| Compound | Symmetry | Theory | Result |
|---|---|---|---|
| BaGd2O4 | Cmcm | r2SCAN | density 7.45 g/cm³; energy above competing phases 41 meV/atom; cohesive energy 6.50 eV/atom |
| SrMgAu2 | Fm-3m, no. 225 | PBE | net moment 0.00 μB per atom |